With PBEsol, we obtain for hexagonal AlGaLu2O6 (space group P-6m2) a calculated bandgap of 2.82 eV.
Calculations on monoclinic ordered Mg0.5Zn0.5Se (space group Cm) (uniaxially strained by +1.2% along [001]) with LDA yield a calculated smallest direct gap of 1.604 eV.
Calculations on rhombohedral strontium zirconate (SrZrO3) (space group R3m) with PBEsol (remark: doubtful: it includes the strain energy of another functional's geometry) yield an energy per atom referenced to the Pm-3m structure of -4.10 meV per atom.
With PBEsol, we obtain for Ruddlesden-Popper Sr2SnO4 (space group I4/mmm) (+0.5% biaxial strain in the (001) plane) a CBM effective mass of 0.35 m_0.
Calculations on MoReS6 (space group P4/m) with PBE (remark: doubtful: it includes the strain energy of another functional's geometry) yield a formation energy of -0.16 eV/atom.
Calculations on trigonal ordered In0.5Sc0.5N (space group P3m1) with PBEsol yield a calculated smallest direct gap of 1.440 eV.
With PBEsol, we obtain for cubic ordered In0.5Al0.5As (space group F-43m) (with the lattice vectors of InAlP2) an average nearest-neighbor distance ⟨dNN⟩ of 2.422 Å and a mean distance between the arsenic site and the 4 closest atoms of 2.457 Å.
With HSE06, we obtain for orthorhombic sodium ferrate (Na2FeO4) (space group Cmcm) (ε_biax = -1.6% in the (001) plane) a largest atomic spin magnetic moment of 1.489 Bohr magnetons.
Calculations on monoclinic NiPdTi2Si4 (space group Pm) (applied [010]–[001] shear of +2.25%) with PET-OMat-S (machine-learned potential) yield an E_strain of 2.454 meV per atom and a shear stress of 2.409 GPa.
Calculations on orthorhombic Al2NiCo (space group Pmm2) (uniaxially strained by +0.5% along [001]) with SCAN yield a D(E) averaged from about 0.2 eV below to about 0.2 eV above EF of 0.516 states/eV per atom and an average Fermi velocity of 3.653 10⁵ m/s.
Calculations on hexagonal Mo3TaAs4 (space group P-6m2) with PBE yield a calculated density of 9.565 g cm⁻³ and an average nearest-neighbor distance ⟨dNN⟩ of 2.575 Å.
With LDA, we obtain for hexagonal Li8GeO6 (space group P63cm) (uniaxially strained by +3% along [1-100]) a CBM effective mass of 0.63 m_0.
With PBEsol, we obtain for Pt3Cd3Ga2 (space group Pmm2) (at 16 GPa) a relative change in volume ΔV/V0 of -9.789 %.
Calculations on matlockite (PbFCl) (space group P4/nmm) with PBE (remark: without LO-TO splitting) yield an ω_max(Γ) of 276 cm^-1.
With PBE, we obtain for tetragonal Al2PtTa (space group I4/mmm) a formation energy of -0.31 eV/atom.
With MACE-MPA-0 (machine-learned potential), we obtain for rhombohedral Mg2GeSiO6 (space group R3) a G_Hill of 105.6 GPa, an aggregate Young's modulus Y (VRH) of 263.9 GPa, an elastic stiffness c11 of 372.1 GPa, an elastic stiffness c12 of 131.6 GPa, an elastic stiffness c13 of 70.50 GPa and an elastic stiffness c33 of 309.7 GPa.
With GFN1-xTB (tight binding), we obtain for MoWSSe3 (space group P3m1) (-1.5% uniaxial strain along [0001]) (remark: doubtful: it relaxed to a cell whose proportions differ from the given one's by over 8%) a directionally averaged hole effective mass (harmonic mean) of 0.616 m_0, an E_strain of 1.205 meV per atom and a uniaxial stress (tension positive) of -1.439 GPa.
With revPBE, we obtain for cubic InZnGe (space group F-43m) (with the lattice vectors of LiInGe) a D(E) averaged from about 0.2 eV below to about 0.2 eV above EF of 0.483 states/eV per atom and an average Fermi velocity of 9.568 10⁵ m/s.
Calculations on orthorhombic Fe4Co4CO (space group Pmmm) with PBEsol yield a V/N of 10.2 Å³/atom.
Calculations on rhombohedral MoSeTe (space group R3m) (+2.4% equibiaxial strain in (0001), other strain components zero) with LDA yield a lowest ω_opt(Γ) (< 0 if imaginary) of 138.4 cm^-1.
Calculations on orthorhombic GeSiC (space group Imm2) (ε_biax = -2% in the (001) plane) with PET-OMat-S (machine-learned potential) yield a V/N of 14.2 Å³/atom.
With PBE, we obtain for trigonal In2YN3 (space group P-3m1) a CBM effective mass of 0.12 m_0.
With PBE, we obtain for a sheet of Cr3CoS4Br4 (-1.2% uniaxial strain along a shortest lattice vector) a work function of 5.64 eV.
Calculations on monoclinic Ga2In4P3As3 (space group Cm) (ε_biax = +1.5% in the (001) plane) with PET-OMat-S+D3(BJ) (machine-learned potential) yield a V/N of 25.6 Å³/atom.
With PBE, we obtain for tetragonal Ga8Ni4Sc (space group I4/mmm) a V/N of 14.3 Å³/atom.
With LDA, we obtain for CoNiGeSi (space group Pm) (+6.75% shear strain between [001] and [010]) a D(E) averaged from about 0.2 eV below to about 0.2 eV above EF of 0.383 states/eV per atom.
Calculations on antiperovskite ZnNi3N with PBE yield a D(E) averaged from about 0.2 eV below to about 0.2 eV above EF of 0.675 states/eV per atom.
Calculations on monoclinic ordered Ge0.5Si1.5C3 (space group Cm) with r2SCAN yield an a of 16.37 Å, a b of 2.796 Å, a cell parameter along the c axis of 4.415 Å, a calculated density of 3.879 g cm⁻³, an average nearest-neighbor distance ⟨dNN⟩ of 1.722 Å and a lattice parameter β (conventional cell) of 104.0 °.
Calculations on monoclinic NbTaSc2O8 (space group P2) (uniaxially strained by +2.4% along [100]) with PBEsol yield a CBM effective mass of 1.94 m_0.
With LDA, we obtain for TiTaNb2N4 (space group R-3m) a calculated bandgap of 0.00 eV.
With SevenNet-0 (machine-learned potential), we obtain for CrNbC2 (space group R-3m) an elastic stiffness c44 of 116.5 GPa, a Poisson's ratio (Hill) of 0.338, a vL (polycrystal) of 7.263 km s⁻¹, a S-wave velocity of the polycrystalline material of 3.594 km s⁻¹ and a Debye temperature ΘD from the average sound velocity of 556.9 K.
Calculations on orthorhombic germanium monoxide (GeO) (space group Cmce) with rVV10 yield a directionally averaged hole effective mass (harmonic mean) of 1.393 m_0.